Simulation summary

formula & symmetry & case & theory & remark & result & experiment \\
\hline
ZnGa4Sb4Te & R3m & - & r2SCAN meta-GGA & - & volume 28.8 Å³ per atom & - \\
Nb4O5 & P42/nmc & (110) surface & r2SCAN meta-GGA & - & surface energy 1.86 J/m² & - \\
MoAl4 & Cm & - & r2SCAN meta-GGA & - & formation energy -0.26 eV per atom & - \\
PrScS3 (121) & Pnma & - & r2SCAN meta-GGA & 4f levels left out & ionization energy 6.20 eV & - \\
MgNi4As2 & P42/mnm & - & r2SCAN meta-GGA & - & formation energy -0.32 eV per atom & - \\
CdZnTeSe & R3m & - & r²SCAN+rVV10 & - & formation energy -0.64 eV per atom & - \\
CaCu5In & R-3m & - & r2SCAN meta-GGA & - & density 7.25 g/cm³; energy above competing phases 14 meV/atom; cohesive energy 3.58 eV/atom; states at Fermi level 0.38 per eV per atom & - \\
Y6IrO12 & R-3 & - & r2SCAN meta-GGA & - & formation energy -3.26 eV per atom & - \\
Ba3Bi5 & Cmcm & - & r²SCAN+rVV10 & - & density 8.06 g/cm³; energy above competing phases 105 meV/atom; cohesive energy 3.22 eV/atom; states at Fermi level 0.58 per eV per atom & - \\
tetragonal lanthanum orthoniobate (001) & - & - & r2SCAN meta-GGA & - & ionization energy 7.14 eV & - \\
Ac3CoO6 & Cmc21 & - & r2SCAN meta-GGA & the magnetic order is undecided & magnetic moment 0.40 μB per atom & - \\
Ruddlesden-Popper bilayer calcium ruthenate & - & neutral O vacancy, μ_O at the O-rich limit & r²SCAN+U & - & formation energy 3.58 eV & - \\
Na2HgO2 & I4/mmm & - & r2SCAN meta-GGA & - & electronic permittivity by r2SCAN 3.49 & - \\
Nb3Te2 & I4/mmm & - & vdW-DF-cx & - & formation energy -0.35 eV per atom & - \\
ordered Hf0.5Ti0.5O2 & P21212 & Al interstitial defect & the study of a defect (r²SCAN, against HSE06's band edges, with one trapped carrier's self-interaction removed) & - & defect's formation energy in mid-gap, under the growth that favours it -3.88 eV; interstitial's formation energy in mid-gap, from its element -6.15 eV & - \\
Ni5Pd3 (001) & P4/mmm & - & the study of adsorption in HSE06+D4 (starting from r²SCAN's structures) & on one of two sides that nearly tie & adsorption energy of OH by HSE06+D4 0.59 eV; adsorption energy of Cl by HSE06+D4 -1.09 eV; adsorption energy of Cl less that of OH by HSE06+D4 -1.68 eV & - \\
Cr2VO8 & C2/m & - & r²SCAN+rVV10 & - & volume 12.7 Å³ per atom & - \\
K2ZrO3 (potassium metazirconate) & Pnma & - & r2SCAN meta-GGA & - & calculated least direct gap 4.39 eV & - \\
Ta2MnB2 & P4/mbm & - & r2SCAN meta-GGA & - & bulk modulus 257 GPa & - \\
orthorhombic I & Cmce & - & r²SCAN+rVV10 & - & shear modulus 9 GPa; Young's modulus 23 GPa & - \\
YCu2P2 & P-3m1 & (10-13) surface & r2SCAN meta-GGA & - & work function 4.85 eV & - \\
Hg8Zn3MnSe12 & P1 & - & r²SCAN+rVV10 & - & bulk modulus 57 GPa & - \\
geikielite (magnesium titanium trioxide) & - & start: r²SCAN & G0W0@r²SCAN & - & least direct gap by G0W0 from r2SCAN 5.94 eV; excess of the least direct gap over the band gap by G0W0 from r2SCAN 0.02 eV & band gap = 3.7 eV (geikielite) \\
pyrochlore Sm2Hf2O7 & - & - & HSE06 hybrid DFT & 4f levels left out & calculated least direct gap 5.22 eV; calculated band gap with spin-orbit coupling 5.13 eV & - \\